With r2SCAN, we obtain for Na2Ca5I12 (P-1) an ε_elec from r2SCAN of 3.32. Calculations on Rb3MoO3F3 (R3) with r2SCAN yield an ε_elec from r2SCAN of 2.45. With r2SCAN, we obtain for CaMgSi (F-43m) an ε_elec from r2SCAN of 10.94. With r2SCAN, we obtain for Ag3MoO3F3 (R3) an ε_elec from r2SCAN of 4.38. Calculations on LiGa2SbO6 (Pmn2_1) with r2SCAN yield an ε_elec from r2SCAN of 3.74. With r2SCAN, we obtain for Tl2Hg3Se4 (C2/c) an ε_elec from r2SCAN of 9.99. Calculations on MgZnSn2O6 (R3) with r2SCAN yield an ε_elec from r2SCAN of 4.02. Calculations on Y2ZnGa2O7 (P6_3mc) with r2SCAN yield an ε_elec from r2SCAN of 3.88. Calculations on RbYO2 (P6_3/mmc) with r2SCAN yield an ε_elec from r2SCAN of 3.47. Calculations on KSnAs (P6_3mc) with r2SCAN yield an ε_elec from r2SCAN of 8.73. With r2SCAN, we obtain for Na3MoO3F3 (R3) an ε_elec from r2SCAN of 2.44. With r2SCAN, we obtain for RbAuF6 (R-3) an ε_elec from r2SCAN of 2.48. With r2SCAN, we obtain for CsAu(IO3)4 (C2) an ε_elec from r2SCAN of 3.80. With r2SCAN, we obtain for LiMg2InS4 (P2/m) an ε_elec from r2SCAN of 5.94. Calculations on K2NbO3(OH) (P1) with r2SCAN yield an ε_elec from r2SCAN of 3.67. Calculations on CaHgOCl2 (C2/m) with r2SCAN yield an ε_elec from r2SCAN of 3.51.